Computed values

formula; system; functional; remark; transition level above valence band of orthorhombic Hf0.5Zr0.5O2 (+2/+1) [eV]; transition level above valence band of orthorhombic Hf0.5Zr0.5O2 (+1/0) [eV]
O vacancy with added 2 H near the interface of orthorhombic Hf0.5Zr0.5O2(100) on amorphous SiO2; offset 0.3 Å from interface no. 1 toward the interior of the orthorhombic Hf0.5Zr0.5O2; DFT-HSE06; "one site in one model; a metastable level; includes a wider rearrangement of the stack; this method missed its lab check"; 4.78; 3.00